First-principles data

monoclinic Ag₂Pd₅ [C2/c], point defect Pb_{Ag}, doped with 12.5% lead by vdW-DF-cx → average DOS within approximately ±0.4 eV of the Fermi level 1.237 states/eV per atom
Co₂Fe₆N, (101)-oriented film, slab thickness of about 8 Å, indexed in the ordered cell, Co atoms nearest the surface replaced with Cu by DFT (r2SCAN) → work function Φ 4.65 eV